Calculations on the gas-phase dissociative electron attachment e⁻ + ZrCl3(SMe) → ZrCl3 + SMe⁻ with PBE0-D3(BJ)//ωB97X-D3(BJ) (remark: not checked against measurements) yield a thermochemical threshold at 0 K of 1.84 eV.

Calculations on the gas-phase reaction As(OH) → As + OH with PBE0-D3(BJ) yield an As-O bond length to the leaving ligand in the reactant of 1.782 angstrom, a sum of Wiberg-Mayer bond orders to the leaving ligand of 1.03, a relaxed stretching force constant of the bond being broken of 373 N/m, a Q_Bader(L), L = leaving ligand, reactant geometry of -0.57 e and a bond snapping energy (electronic, unrelaxed fragments) of 319 kJ mol⁻¹.

With B2GP-PLYP-D3(BJ)//ωB97X-D3(BJ), we obtain for the gas-phase ion-pair formation e⁻ + Hhfac → CF3C(OH)CC(O)CF3⁺ (rearranged) + H⁻ + e⁻ (parent molecule: hexafluoroacetylacetone (enol)) (remark: not checked against measurements) a thermochemical threshold at 0 K of 14.02 eV.

Calculations on an O atom (neighbours Zn at 1.91 Å (which has 4 O), Zn at 1.96 Å (5 O), Zn at 1.99 Å (5 O), Zn at 2.07 Å (4 O)) in amorphous InGaZnO4 (defect-free, quenched sample 6, 1 eV broadening, energy scale calibrated to ZnO's measured peak) with LAK with a full core hole on r²SCAN geometries (remark: not checked against measurements; a learned potential made the glass) yield a maximum cross-section σ_max of the 1st of 3 O K-edge absorption peaks of 1.12 Mb, a peak absorption cross section at the oxygen K edge (2nd peak out of 3) of 0.57 Mb and an O K-edge XANES peak cross-section (peak 3 of 3) of 0.57 Mb.

With BEEF-vdW on rev-vdW-DF2 geometries, we obtain for an ordered monolayer of the phosphonic acid C6H6F9O3P (R-PO(OH)2 → RPO3H* + H*, R = 1H,1H,2H,2H-perfluorohexyl, H* on a surface anion) on clean (0001) facet of α-phase Al₂O₃ (2.04 × 10¹⁴ molecules/cm², 2 per cell) (remark: not checked against measurements; protons moved, so the layer isn't quite the equation's product; includes a rearrangement of the surface) a monolayer formation energy per molecule from the uncoated substrate and the vapor (negative values favorable) of -4.35 eV.

With DFT-PBEsol, we obtain for BeO (wurtzite), Mg content 8.33% of cation sites (unstressed single-domain crystal, disorder represented by a single Be₄₄Mg₄O₄₈ quasirandom cell) (remark: not checked against measurements) a C11 of 387 GPa, a C12 of 128 GPa, a C13 of 104 GPa, a C33 of 395 GPa and a C44 of 123 GPa.

Calculations on the 2nd TS of Si-O scission in SiO₂ wet etching (etchant NH₃, water solvent, cluster model Si(OH)₃-OSi(OH)₃) (3 further explicit waters, etchant at 1 mol/L, associative path; at this point: Si-O breaks) with ωB97M-V/SMD//B3LYP-D4 yield a Wiberg bond index of the Si–O bond to the leaving group of 0.12, an intrinsic atomic orbital partial charge on the central silicon atom of 1.90 e and an IAO charge q(O) of the leaving atom of -1.04 e.

Calculations on solid Co(C8H12)(C9H7) (C8H12 has SMILES CC1=C(C)C(C)=C1C, C9H7 has SMILES c1cc[c-]2cccc2c1) (crystal of discrete molecules, P21, 2 f.u. per primitive cell) with r²SCAN-D4//rev-vdW-DF2 (remark: the same calculation in rev-vdW-DF2 missed its lab check on differences between like compounds) yield a vibrationless sublimation energy Δ_subE at 0 K of 96.1 kJ mol⁻¹, a solid-to-gas enthalpy change at 298 K of 90.3 kJ mol⁻¹ and a DFT-D4 dispersion term in the electronic sublimation energy of 65.0 kJ mol⁻¹.